Within LDA, AgPtSc2 [No. 123] (remark: doubtful: it includes the strain energy of another functional's geometry) is found to have a formation energy from the elements of -0.78 eV atom⁻¹.

AlGa4LuP6 [No. 156] was studied in HSE06, where its formation energy from the elements equals -0.62 eV atom⁻¹.

Within r²SCAN+rVV10, Al5HfTaTi [No. 123] is found to have a density of states within about 0.2 eV of the Fermi energy of 0.383 states/eV per atom.

Within HSE06, InSi5 [P4/mmm] is found to have a calculated band gap of 0.00 eV.

Zr2P2O [No. 12] was studied in PBEsol, where its bulk modulus B equals 92 GPa.

Within PBEsol, ZnCd3Te4 [Pmm2] is found to have a conduction-band effective mass of 0.06 m0.

Within LDA, TcKRb2O4 [No. 82] (at 5 GPa) is found to have a cell volume per atom of 16.6 Å^3/atom.

Ru2LuB2 [No. 139] was studied in OFR2, where its density of states within about 0.2 eV of the Fermi energy equals 0.415 states/eV per atom.

Within PBEsol, AuGaO2 [R-3m] (at 10 GPa) is found to have a density of states within about 0.2 eV of the Fermi energy of 0.052 states/eV per atom.

Ti3W2V [P4/mmm] was studied in SevenNet-0 (machine-learned potential) (remark: not the ground state), where its Hill shear modulus equals 28.50 GPa, its E_VRH equals 81.08 GPa, its single-crystal elastic constant C11 equals 230.1 GPa, its single-crystal elastic constant C12 equals 154.2 GPa, its single-crystal elastic constant C13 equals 143.2 GPa and its single-crystal elastic constant C33 equals 224.9 GPa.

TaScCa2O6 [No. 225] was studied in r²SCAN+D3(BJ)-ATM, where its cell volume per atom equals 12.7 Å^3/atom.

Sr2Se3 [No. 109] (constrained to the Ba2Se3 lattice) was studied in SOGGA (remark: without LO-TO splitting), where its top zone-centre optical mode equals 249 cm⁻¹.

Within r²SCAN, SnAlY6 [No. 123] (constrained to the Sc6AlSn lattice) is found to have a phonon contribution to the basal-plane electrical resistivity at room temperature of 54.96 μΩ·cm, a ρph(300 K) along c of 56.76 μΩ·cm, an electron-phonon coupling constant λ of 0.863 and a conduction-electron mean free path at room temperature of 2.350 nm.

Within PBEsol, Cd2ZnS2Te [P3m1] is found to have a single-crystal elastic constant C44 of 15.64 GPa, a VRH Poisson's ratio of 0.355, a polycrystalline P-wave velocity of 3.876 km/s, a transverse acoustic velocity vT in polycrystalline form of 1.837 km/s and a Debye temperature from elastic constants of 208.2 K.

Ba2CaSe3 [P-3m1] was studied in PBEsol, where its softest optical mode frequency at q = 0 (negative if unstable) equals 63.67 cm⁻¹, its mean clamped-ion dielectric constant equals 5.739, its direction-averaged n(0) equals 2.396 and its Δn (ne − no) equals 0.020.

P2SSe2 [No. 71] was studied in PBEsol, where its cell volume per atom equals 18.7 Å^3/atom.